SCAN predicts that tetragonal Ba3HfNb2O9 (P4/mmm, #123) has a DOS near EF (about ±0.4 eV) of 0.174 states/eV per atom.